DFT results

We ran r2SCAN+rVV10 on a neutral Cl vacancy (site 4 of 6) in MoNCl3 (P-1) (40-atom cell, from the pure elements) and found that its formation energy is 1.9 eV.
When the point defect Va_Cu⁰ (site 2 of 4) in Cu8 Mg3 Y1 (Cm) (36 atoms per supercell, pure elements as reference) is calculated with r2SCAN, the formation energy is 1.2 eV.
When a neutral Mo vacancy (next to 8 Nb) in Nb4Mo5 (P-3m1) (36-atom cell, Nb-rich) is calculated with PET-OMAD-S (machine-learned potential), the formation energy is 2.6 eV.
When a neutral Cl-on-I antisite (site 1 of 2) in Ti2Cl3I3 (Amm2) (32-atom cell, from the pure elements) is calculated with r2SCAN+D3(BJ), the formation energy is -1.0 eV.
When the point defect Ga_As⁰ in As1 Ga4 N2 Sb1 (P-4m2) (32 atoms per supercell, pure elements as reference) is calculated with r2SCAN+SOC (remark: doubtful: it includes the strain energy of another functional's geometry), the formation energy is 1.4 eV.
When a neutral Cr vacancy in Zr2Ti2CrN5 (I4/mmm) (50-atom cell, from the pure elements) is calculated with SevenNet-0 (machine-learned potential), the formation energy is -0.1 eV.
We ran r2SCAN on the point defect H_i⁰ in Ga3 S4 (I41/amd) (S-rich case, periodic cell with 28 atoms) (remark: doubtful: it includes the strain energy of another functional's geometry) and found that its formation energy is 0.6 eV.
When the point defect Va_Te⁰ in ordered MoS1.5Te0.5 (P-3m1) (36 atoms per supercell, pure elements as reference) is calculated with r2SCAN+D3(BJ), the formation energy is 1.5 eV.
When the point defect C_i⁰ in Ge2 Hf1 Ti2 (P4/mbm) (30 atoms per supercell, pure elements as reference) is calculated with PBEsol, the formation energy is 0.2 eV.
When a neutral Ga vacancy in Ti2Ga (I4/mmm) (27-atom cell, Ga-rich) is calculated with r2SCAN+SOC, the formation energy is 2.0 eV.
When the point defect Va_Zr⁰ in Co1 Hf3 Sb2 Zr3 (P-62m) (27 atoms per supercell, pure elements as reference) is calculated with OFR2 (remark: doubtful: it includes the strain energy of another functional's geometry), the formation energy is 3.0 eV.
When the point defect Cu_i⁰ in Cl4 Ge1 Mn1 (C2/m) (36 atoms per supercell, pure elements as reference) is calculated with r2SCAN+rVV10, the formation energy is 2.6 eV.
We ran r2SCAN+SOC on the point defect As_i⁰ in As1 Pt1 Y1 (P63/mmc) (36 atoms per supercell, pure elements as reference) (remark: doubtful: it includes the strain energy of another functional's geometry) and found that its formation energy is 1.5 eV.
When the point defect Ni_Co⁰ (site 2 of 2) in Co2 Ni1 W1 (I-4m2) (36 atoms per supercell, pure elements as reference) is calculated with PBEsol, the formation energy is -0.1 eV.
We ran PBEsol on a neutral As vacancy (4-fold site) in BaPt2As2 (I4/mmm) (30-atom cell, from the pure elements) and found that its formation energy is 1.5 eV.
When the point defect Va_Sn⁰ (site 2 of 2) in ordered Sn0.25Ge0.75 (R3m) (Ge-rich case, periodic cell with 32 atoms) is calculated with r2SCAN+SOC (remark: doubtful: it includes the strain energy of another functional's geometry), the formation energy is 2.8 eV.
We ran r2SCAN on the point defect Va_Si⁰ (next to 8 Mo and 2 Si) in Mo4 Si3 Ta1 (C2/c) (32 atoms per supercell, pure elements as reference) and found that its formation energy is 2.5 eV.
When the point defect In_Ga⁰ (next to 4 Sb) in ordered In0.25Ga0.75P0.5Sb0.5 (P-4m2) (32 atoms per supercell, pure elements as reference) is calculated with PET-OMAD-S (machine-learned potential), the formation energy is 0.4 eV.
When the point defect Ni_Ru⁰ in Cu1 Ni6 Ru1 (P4/mmm) (32 atoms per supercell, pure elements as reference) is calculated with MACE-MPA-0 (machine-learned potential), the formation energy is -0.3 eV.
When a neutral Fe vacancy in Ca3FeN3 (P63/m) (28-atom cell, from the pure elements) is calculated with BEEF-vdW (remark: doubtful: it includes the strain energy of another functional's geometry), the formation energy is 3.4 eV.
We ran HSE06 on the point defect Al_i⁰ in Al2 Sc1 (Cmmm) (Al-rich case, periodic cell with 72 atoms) (remark: doubtful: it includes the strain energy of another functional's geometry) and found that its formation energy is 2.8 eV.
We ran SevenNet-l3i5 (machine-learned potential) on the point defect Va_Ru⁰ (next to 2 Al and 6 Ti) in Al2 Rh1 Ru3 Ti2 (Pmm2) (32 atoms per supercell, pure elements as reference) and found that its formation energy is 2.7 eV.
When a neutral Ir vacancy (site 1 of 3) in RuIr3 (C2/m) (32-atom cell, Ir-rich) is calculated with r2SCAN, the formation energy is 2.3 eV.
When the point defect H_i⁰ in As4 In5 N1 (I-4) (30 atoms per supercell, pure elements as reference) is calculated with BEEF-vdW (remark: doubtful: it includes the strain energy of another functional's geometry), the formation energy is 0.9 eV.